Calculated properties

compound	space group	functional	remark	ΔE_mix vs. Cmcm PbTe and Cmcm PbSe [meV/atom]
ordered PbTe0.25Se0.75	C2/m	HSE06	doubtful: it includes the strain energy of another functional's geometry	14.81